DFT results

1. Al substituting for Ni at the coincidence interface of Pnma NiSi(010) with Ta-terminated WC-type TaN(0001), one solute atom per 1.42 nm², matched at 5:19 surface cells, rotated by 7.4°, TaN strained by 3.5% and -3%: r2SCAN (remark: not checked against measurements; an idealized interface, with no sites tried inside the TaN; the host has moments that may be an artifact; the conductor would break within itself first) free-surface segregation energy from a substitutional site in bulk NiSi (negative if bound) (solute on the TaN fracture surface) -1.56 eV